crystal, symmetry, case, theory, remark, result
BiNbZr3(100) surface, C2/m, d_slab = 10.9 Å, HSEsol, -, density of states N(E) averaged over approximately EF ± 0.2 eV 0.689 states/eV per atom
V2Sc(110) surface, I4/mmm, d_slab = 9.0 Å, rev-vdW-DF2, -, density of states N(E) averaged over approximately EF ± 0.2 eV 1.300 states/eV per atom
Pd4Mo, R-3m, -, HSE06, -, density of states N(E) averaged over approximately EF ± 0.2 eV 0.825 states/eV per atom
CuRhCa3(001) surface, Pmmn, d_slab = 6.5 Å, optB88-vdW, doubtful, density of states N(E) averaged over approximately EF ± 0.2 eV 0.325 states/eV per atom
D03 WTa3(110) surface, -, d_slab = 9.2 Å, HSE06, -, density of states N(E) averaged over approximately EF ± 0.2 eV 0.809 states/eV per atom
CoSeBr, Pmmn, -, r²SCAN, -, density of states N(E) averaged over approximately EF ± 0.2 eV 0.215 states/eV per atom; largest atomic spin magnetic moment 0.171 μB
Fe3Co2Ni, P3m1, "(11-20) surface, 6.1 Å film", HSE06, "not the ground state; doubtful: the cells may be in different spin or electronic states, so their differences needn't come from the stated change", density of states N(E) averaged over approximately EF ± 0.2 eV 0.234 states/eV per atom; spin polarization near EF -9.58 %
AlGa2Ru3(010) surface, Cmmm, d_slab = 6.3 Å, BLYP, -, density of states N(E) averaged over approximately EF ± 0.2 eV 1.004 states/eV per atom
Ti2HfO(100) surface, Cmmm, d_slab = 4.6 Å, PBEsol, -, density of states N(E) averaged over approximately EF ± 0.2 eV 1.186 states/eV per atom
Al2Ag4Mg, R-3m, -, v2-sregTM, -, density of states N(E) averaged over approximately EF ± 0.2 eV 0.279 states/eV per atom
AlAg2Y3, P-3m1, -, r2SCAN+SOC, -, density of states N(E) averaged over approximately EF ± 0.2 eV 0.673 states/eV per atom
Nb4TiGe3(101) surface, I4/mcm, d_slab = 4.5 Å, PBEsol, -, density of states N(E) averaged over approximately EF ± 0.2 eV 0.908 states/eV per atom
NbAsSe5, P21/m, "ultrathin sheet, 1 layer thick", v2-sregTM, -, density of states N(E) averaged over approximately EF ± 0.2 eV 0.378 states/eV per atom
RuHf2Ge2(100) surface, P4/mbm, d_slab = 12.8 Å, MS-PBEl, -, density of states N(E) averaged over approximately EF ± 0.2 eV 0.566 states/eV per atom
RuTiP(10-10) surface, P-62m, d_slab = 10.7 Å, r²SCAN, -, density of states N(E) averaged over approximately EF ± 0.2 eV 0.703 states/eV per atom
AlMoN2, P3m1, -, r2SCAN+SOC, -, density of states N(E) averaged over approximately EF ± 0.2 eV 0.733 states/eV per atom; average vF 2.338 10⁵ m/s
AuPd8Fe2, -, "(001) thin film, film thickness ~12 Å, plane indexed on the ordered lattice, Pt replacing the outermost Pd atoms", r²SCAN, -, density of states N(E) averaged over approximately EF ± 0.2 eV 0.629 states/eV per atom; spin polarization near EF -41.18 %; largest atomic spin magnetic moment 3.622 μB
RhNb, -, "(001) thin film, approx. thickness 11 Å, Ta instead of the outermost Nb", HSE06, -, density of states N(E) averaged over approximately EF ± 0.2 eV 0.509 states/eV per atom
Sn2Ta(0001) surface, P6222, d_slab = 12.3 Å, r²SCAN, -, density of states N(E) averaged over approximately EF ± 0.2 eV 0.813 states/eV per atom
Fe4CoAl2, R-3m, "(0001) surface, 17.3 Å film", vdW-DF2, -, density of states N(E) averaged over approximately EF ± 0.2 eV 0.944 states/eV per atom; spin polarization near EF -20.64 %; largest atomic spin magnetic moment 2.583 μB
CeOBiS2(101) surface, P4/nmm, d_slab = 7.8 Å, PBEsol, -, density of states N(E) averaged over approximately EF ± 0.2 eV 1.607 states/eV per atom; spin polarization near EF 83.49 %; largest atomic spin magnetic moment 0.584 μB
RhMg2(110) surface, I4/mmm, d_slab = 11.2 Å, r2SCAN+rVV10, doubtful, density of states N(E) averaged over approximately EF ± 0.2 eV 0.448 states/eV per atom
ScY2Ge2, P4/mbm, -, r2SCAN+D3(BJ), -, density of states N(E) averaged over approximately EF ± 0.2 eV 0.741 states/eV per atom
SnRh2Ti(100) surface, I4/mmm, d_slab = 8.2 Å, r²SCAN, -, density of states N(E) averaged over approximately EF ± 0.2 eV 0.767 states/eV per atom